Simulation summary

| compound | functional | segregation energy per defect [eV] |
|---|---|---|
| Σ17(530) grain boundary in Cu with O at interstitial site 1 | r2SCAN (VASP, on a learned potential's structure, mesh ang: 48) | -1.23 |